{"formula": "C5H4CuO4", "sg": "P4_12_12", "xc": "r²SCAN+rVV10", "largest spin moment within a sphere [μB]": 0.67, "mean spin splitting in the top 1 eV of filled states [eV]": 0.006, "mean spin splitting in the bottom 1 eV of empty states [eV]": 0.00, "best other order less best altermagnet [meV per magnetic atom]": 0.0}
{"formula": "Nb6Co16Si7", "sg": "Fm-3m", "xc": "r2SCAN", "largest spin moment within a sphere [μB]": 1.23, "best other order less best altermagnet [meV per magnetic atom]": -49}
{"formula": "VIr3Ga2", "sg": "P4/mmm", "xc": "r2SCAN", "largest spin moment within a sphere [μB]": 0.82}
{"formula": "KCeMnWO6", "sg": "R3m", "xc": "r²SCAN+U", "largest spin moment within a sphere [μB]": 4.11}